{"formula": "monoclinic Ag2B2S3Se (20-1)", "sg": "C2, no. 5", "case": "top layer half a layer of Se, then B, from the bulk band edges", "xc": "HSE06", "ionization energy [eV]": 6.16}